TiNi₃PtAl in I4/mmm, No. 139 by DFT (r2SCAN) => G 105 GPa, E 270 GPa
α-Al2O3 in R-3c by DFT (r2SCAN) => G 165 GPa, E 407 GPa [experiment: shear modulus = 152 GPa (corundum, ceramic, 99.5% purity), Young's modulus = 400 GPa (corundum)]
V4N in P3121 by DFT (r2SCAN) => G 62 GPa, E 172 GPa
PbY2TiTa2O12 in P-1 by DFT (r2SCAN) => G 71 GPa, E 185 GPa
Be₂GeO₄ in I-42d, No. 122 by DFT (PBEsol) => G 98 GPa, E 247 GPa
PaNi₂OsBe₂ in Cmmm, No. 65 by DFT (r2SCAN) => G 89 GPa, E 231 GPa
Hg₇CdInGa₁₅O₃₂ in R3m, No. 160 by r2SCAN+rVV10 => G 50 GPa, E 136 GPa
HfRuRh₂In₂ in Cmmm, No. 65 by DFT (r2SCAN) => G 83 GPa, E 216 GPa
MnFeCoRh in F-43m, No. 216 by DFT (r2SCAN) => G 102 GPa, E 260 GPa
MgV₃O₄ in C2/m, No. 12 by DFT (r2SCAN) => G 113 GPa, E 282 GPa
CsBaZn[B(OH)4]F4 in I-4 by DFT (r2SCAN) => G 12 GPa, E 32 GPa
Nb9AuIn in I4mm by DFT (r2SCAN) => G 30 GPa, E 86 GPa
normal spinel magnesium orthostannate in Fd-3m, No. 227 by DFT (r2SCAN) => G 73 GPa, E 190 GPa
MgHf₆B₈C₃ in P-3m1, No. 164 by r2SCAN+rVV10 => G 186 GPa, E 436 GPa
Sr₂BeSi₂O₇ in C2/c, No. 15 by DFT (r2SCAN) => G 53 GPa, E 135 GPa
InAl3N4 in I-42m by r2SCAN+rVV10 => G 107 GPa, E 271 GPa